Computed values

DFT-PBEsol run on tetragonal hafnium oxide, -1.6% [110] uniaxial strain (remark: doubtful) finished: hole mass (harmonic mean over directions) = 1.086 m_e
DFT (LDA) run on RbCaH3 (Pm-3m), +2.4% biaxial strain in the (001) plane, other dimensions held (remark: doubtful) finished: hole mass (harmonic mean over directions) = 1.612 m_e
DFT-HSE06 run on KRb5Ag2Br4 (C2/m), -2.25% uniaxial strain along [100], other dimensions held (remark: doubtful) finished: hole mass (harmonic mean over directions) = 1.331 m_e
r²SCAN+SOC run on ThRhSb (F-43m) (remark: doubtful) finished: hole mass (harmonic mean over directions) = 0.244 m_e
GLLB-SC run on rhombohedral SnCdK2I6 (R3, no. 146) finished: hole mass (harmonic mean over directions) = 0.796 m_e
DFT-r2SCAN run on CsSiH (P21/m) finished: hole mass (harmonic mean over directions) = 0.975 m_e
PBEsol+D3(BJ) run on Al3PAsSb (P3m1) finished: hole mass (harmonic mean over directions) = 0.254 m_e
MGGAC run on triclinic C15H26O3S (P1, no. 1), pressurized to 1.5 GPa (remark: doubtful) finished: hole mass (harmonic mean over directions) = 5.425 m_e
r²SCAN+D3(BJ) run on cubic cesium silver bismuth bromide (Fm-3m, no. 225), pressurized to 3 GPa finished: hole mass (harmonic mean over directions) = 0.318 m_e
PBEsol+U run on spinel ZnGa2O4 (Fd-3m), +1.6% uniaxial strain along [001] (remark: doubtful) finished: hole mass (harmonic mean over directions) = 1.685 m_e
vdW-DF-C09 run on monoclinic PtTiS4 (P2/m, no. 10) finished: hole mass (harmonic mean over directions) = 0.544 m_e
WC run on orthorhombic cadmium hexafluorozirconate (Cmme, no. 67) finished: hole mass (harmonic mean over directions) = 2.387 m_e
DFT-PBEsol run on orthorhombic GaInSc3N5 (Imm2, no. 44), biaxial ε∥ = -1.5%, (001) plane finished: hole mass (harmonic mean over directions) = 0.461 m_e, energy relative to the unstrained cell = 7.410 meV/atom, mean in-plane stress, positive in tension = -6.983 GPa
DFT-r2SCAN run on In7GaAs4P4 (Pm) finished: hole mass (harmonic mean over directions) = 0.108 m_e
DFT-PBEsol run on monoclinic ScHOSe (P21/m, no. 11) finished: hole mass (harmonic mean over directions) = 0.615 m_e, shear modulus (Hill average) = 28.99 GPa, Young's modulus (Hill average) = 77.36 GPa, Poisson's ratio (Hill average) = 0.334, longitudinal speed of sound in a polycrystal = 5.273 km/s
r²SCAN+D3(BJ) run on orthorhombic CCl2F3I (Cmce, no. 64), +1.2% [001] uniaxial strain finished: hole mass (harmonic mean over directions) = 1.380 m_e, energy relative to the unstrained cell = 0.098 meV/atom, uniaxial stress, positive in tension = 0.129 GPa